Q: What does HSE06-D3(BJ)//r2SCAN+rVV10 give for the reaction N-H* + HfCp2Cl2 → N-Hf(C5H5)2Cl* + HCl (HfCp2Cl2 = dichlorobis(cyclopentadienyl)hafnium) at a full inhibitor layer of acetylacetone (enol) (bound by Hacac + NH2* → C5H7O2* + NH3; 3.4 per nm²) on a-Si3N4 with 4.3 NH2/nm² and 4.3 NH/nm² (1.16 nm² of surface per supercell) (remark: not checked against measurements; from a constrained structure, not a true saddle; its edge-sharing tetrahedra may be unusually reactive; one patch of a glass that a learned potential made; the slab has a lower form)?
A: The apparent activation energy relative to the separated reactants is 8.34 eV, the reaction barrier from the adsorbed state is 9.15 eV and the ΔE‡ shift of the TS level by the inhibitor (inhibited − uninhibited, best site on each) is 8.54 eV.

Task: estimate the rev-vdW-DF2//r2SCAN+rVV10 result for the reaction [C7H7N]H* + HfCl4 → [C7H7N]HfCl3* + HCl at a full inhibitor layer of p-toluidine (bound by toluidine → C7H8N* + ½ H2; 2.0 per nm²) on clean tungsten (110) surface (1.48 nm² of surface per supercell) (remark: not checked against measurements).
Answer: apparent activation energy relative to the separated reactants 0.55 eV, reaction barrier from the adsorbed state 1.71 eV, adsorbed-product state energy with respect to the isolated reactants 0.42 eV and overall reaction energy, separated reactants to separated products 0.73 eV